Calculated properties

Ba3In2O6 (space group #139) by DFT (r2SCAN) => EFG Vzz (In) 4.42 ×10²¹ V/m², electric field gradient asymmetry η at the indium nucleus 0.00, absolute value of eQV_zz/h at the indium nucleus 82.5 MHz, highest NQR transition frequency for In 13.7 MHz
MnO6Ra2Ta (space group #139) by r2SCAN+U => EFG Vzz (Ra) 2.24 ×10²¹ V/m², electric field gradient asymmetry η at the radium nucleus 0.00, EFG Vzz (Mn) 0.98 ×10²¹ V/m², electric field gradient asymmetry η at the manganese nucleus 0.01, absolute value of eQV_zz/h at the manganese nucleus 7.79 MHz, highest NQR transition frequency for Mn 2.34 MHz
Ga9Rh2Sr (space group #191) by DFT (r2SCAN) => EFG Vzz (Sr) -0.91 ×10²¹ V/m², electric field gradient asymmetry η at the strontium nucleus 0.00, absolute value of eQV_zz/h at the strontium nucleus 6.72 MHz, highest NQR transition frequency for Sr 1.12 MHz, EFG Vzz (Rh) -1.22 ×10²¹ V/m², electric field gradient asymmetry η at the rhodium nucleus 0.00
NbW2 (space group Fmmm) by DFT (r2SCAN) => EFG Vzz (Nb) 4.65 ×10²¹ V/m², electric field gradient asymmetry η at the niobium nucleus 0.60, absolute value of eQV_zz/h at the niobium nucleus 36.0 MHz, highest NQR transition frequency for Nb 5.82 MHz, EFG Vzz (W) -4.05 ×10²¹ V/m², electric field gradient asymmetry η at the tungsten nucleus 0.18
B2RuW2 (space group #128) by DFT (r2SCAN) => EFG Vzz (W) -7.84 ×10²¹ V/m², electric field gradient asymmetry η at the tungsten nucleus 0.43, EFG Vzz (Ru) -0.31 ×10²¹ V/m², electric field gradient asymmetry η at the ruthenium nucleus 0.00, absolute value of eQV_zz/h at the ruthenium nucleus 3.45 MHz, highest NQR transition frequency for Ru 1.03 MHz
NaNpO3 (space group #9) by r2SCAN+U => EFG Vzz (Na) 1.18 ×10²¹ V/m², electric field gradient asymmetry η at the sodium nucleus 0.18, absolute value of eQV_zz/h at the sodium nucleus 2.97 MHz, highest NQR transition frequency for Na 1.49 MHz
AuIrNi2 (space group #123) by DFT (r2SCAN) => EFG Vzz (Ni) -0.81 ×10²¹ V/m², electric field gradient asymmetry η at the nickel nucleus 0.00, absolute value of eQV_zz/h at the nickel nucleus 3.18 MHz, highest NQR transition frequency for Ni 1.59 MHz
MgMo2O10P2 (space group #1) by r2SCAN+U => EFG Vzz (Mg) -2.40 ×10²¹ V/m², electric field gradient asymmetry η at the magnesium nucleus 0.99, absolute value of eQV_zz/h at the magnesium nucleus 11.5 MHz, highest NQR transition frequency for Mg 3.06 MHz
Ca3Cu2Ga3 (space group #63) by DFT (r2SCAN) => EFG Vzz (Cu) 2.75 ×10²¹ V/m², electric field gradient asymmetry η at the copper nucleus 0.28, absolute value of eQV_zz/h at the copper nucleus 14.6 MHz, highest NQR transition frequency for Cu 7.40 MHz
Y2CuAl3 (space group P63/mmc) by DFT (r2SCAN) => EFG Vzz (Al) 1.47 ×10²¹ V/m², electric field gradient asymmetry η at the aluminum nucleus 0.08, absolute value of eQV_zz/h at the aluminum nucleus 5.20 MHz, highest NQR transition frequency for Al 1.56 MHz
BaPt9Y2 (space group #166) by DFT (r2SCAN) => EFG Vzz (Ba) 14.1 ×10²¹ V/m², electric field gradient asymmetry η at the barium nucleus 0.00, absolute value of eQV_zz/h at the barium nucleus 80.6 MHz, highest NQR transition frequency for Ba 40.3 MHz, EFG Vzz (Y) 1.83 ×10²¹ V/m², electric field gradient asymmetry η at the yttrium nucleus 0.00
AgCs2H6Rh (space group #164) by DFT (r2SCAN) => EFG Vzz (Ag) -20.9 ×10²¹ V/m², electric field gradient asymmetry η at the silver nucleus 0.00, EFG Vzz (H) 0.99 ×10²¹ V/m², electric field gradient asymmetry η at the hydrogen nucleus 0.07, absolute value of eQV_zz/h at the hydrogen nucleus 0.068 MHz, highest NQR transition frequency for H 0.052 MHz
InMgZnZr (space group #47) by DFT (r2SCAN) => EFG Vzz (Mg) 1.48 ×10²¹ V/m², electric field gradient asymmetry η at the magnesium nucleus 0.11, absolute value of eQV_zz/h at the magnesium nucleus 7.13 MHz, highest NQR transition frequency for Mg 2.13 MHz, EFG Vzz (Zr) -1.70 ×10²¹ V/m², electric field gradient asymmetry η at the zirconium nucleus 0.80
AgCl5LiTl (space group #15) by r2SCAN+rVV10 => EFG Vzz (Li) 0.033 ×10²¹ V/m², electric field gradient asymmetry η at the lithium nucleus 0.01, absolute value of eQV_zz/h at the lithium nucleus 0.032 MHz, highest NQR transition frequency for Li 0.016 MHz, EFG Vzz (Tl) -6.76 ×10²¹ V/m², electric field gradient asymmetry η at the thallium nucleus 0.74
Cr(PO4)(OH) (space group P-1) by r2SCAN+U => EFG Vzz (H) 3.51 ×10²¹ V/m², electric field gradient asymmetry η at the hydrogen nucleus 0.11, absolute value of eQV_zz/h at the hydrogen nucleus 0.242 MHz, highest NQR transition frequency for H 0.189 MHz, EFG Vzz (P) -1.37 ×10²¹ V/m², electric field gradient asymmetry η at the phosphorus nucleus 0.63
AmF6K2 (space group #71) by DFT (r2SCAN) => EFG Vzz (K) -0.93 ×10²¹ V/m², electric field gradient asymmetry η at the potassium nucleus 0.03, absolute value of eQV_zz/h at the potassium nucleus 1.35 MHz, highest NQR transition frequency for K 0.675 MHz
ordered SrSe0.5S0.5 (space group #160) by r2SCAN+rVV10 => EFG Vzz (Se) 1.35 ×10²¹ V/m², electric field gradient asymmetry η at the selenium nucleus 0.00, EFG Vzz (S) -0.95 ×10²¹ V/m², electric field gradient asymmetry η at the sulfur nucleus 0.00, absolute value of eQV_zz/h at the sulfur nucleus 1.60 MHz, highest NQR transition frequency for S 0.801 MHz
Ge2NiSr (space group #63) by DFT (r2SCAN) => EFG Vzz (Sr) 1.98 ×10²¹ V/m², electric field gradient asymmetry η at the strontium nucleus 0.68, absolute value of eQV_zz/h at the strontium nucleus 14.6 MHz, highest NQR transition frequency for Sr 2.34 MHz, EFG Vzz (Ni) 2.66 ×10²¹ V/m², electric field gradient asymmetry η at the nickel nucleus 0.72
C2H9N2O5PTi (space group P21/c) by r2SCAN+U+rVV10 => EFG Vzz (Ti) -8.51 ×10²¹ V/m², electric field gradient asymmetry η at the titanium nucleus 0.37, absolute value of eQV_zz/h at the titanium nucleus 50.8 MHz, highest NQR transition frequency for Ti 10.7 MHz, EFG Vzz (P) -1.24 ×10²¹ V/m², electric field gradient asymmetry η at the phosphorus nucleus 0.17
Ir7Zr (space group #225) by DFT (r2SCAN) => EFG Vzz (Zr) 0.00 ×10²¹ V/m²
Na3BrCl2 (space group P-3m1) by DFT (r2SCAN) => EFG Vzz (Br) 3.16 ×10²¹ V/m², electric field gradient asymmetry η at the bromine nucleus 0.00, absolute value of eQV_zz/h at the bromine nucleus 23.6 MHz, highest NQR transition frequency for Br 11.8 MHz, EFG Vzz (Cl) -0.68 ×10²¹ V/m², electric field gradient asymmetry η at the chlorine nucleus 0.00
Br8Pb3Rb2 (space group #12) by r2SCAN+rVV10 => EFG Vzz (Rb) -2.01 ×10²¹ V/m², electric field gradient asymmetry η at the rubidium nucleus 0.15, absolute value of eQV_zz/h at the rubidium nucleus 6.49 MHz, highest NQR transition frequency for Rb 3.26 MHz
Co4NiRh (space group #2) by DFT (r2SCAN) => EFG Vzz (Ni) 1.88 ×10²¹ V/m², electric field gradient asymmetry η at the nickel nucleus 0.31, absolute value of eQV_zz/h at the nickel nucleus 7.37 MHz, highest NQR transition frequency for Ni 3.74 MHz, EFG Vzz (Rh) 1.13 ×10²¹ V/m², electric field gradient asymmetry η at the rhodium nucleus 0.88
MnPtSi (space group #187) by DFT (r2SCAN) => EFG Vzz (Mn) -0.36 ×10²¹ V/m², electric field gradient asymmetry η at the manganese nucleus 0.00, absolute value of eQV_zz/h at the manganese nucleus 2.89 MHz, highest NQR transition frequency for Mn 0.867 MHz, EFG Vzz (Si) 4.79 ×10²¹ V/m², electric field gradient asymmetry η at the silicon nucleus 0.00